| formula | case | method | remark | log₁₀ of the first-order rate constant for barrier crossing at 100 °C, in s⁻¹ | log₁₀ of the first-order rate constant for barrier crossing at 200 °C, in s⁻¹ | log₁₀ of the first-order rate constant for barrier crossing at 300 °C, in s⁻¹ | log₁₀ of the first-order rate constant for barrier crossing at 400 °C, in s⁻¹ |
|---|---|---|---|---|---|---|---|
| a-SiO2 with 4.1 OH/nm² | reaction O-H* + O-SbCl2* → (O)2SbCl* + HCl (later ligand exchange; following O-H* + SbCl3 → O-SbCl2* + HCl; the grafted Sb is bonded to one O of the surface), lateral cell area of 1.45 nm² | transition-state theory on ωB97M-V//r2SCAN+rVV10 | r2SCAN+rVV10 missed its lab check on barriers; one patch of a glass that a learned potential made; this method's largest rise lies between other states | 0.7 | 3.0 | 4.6 | 5.7 |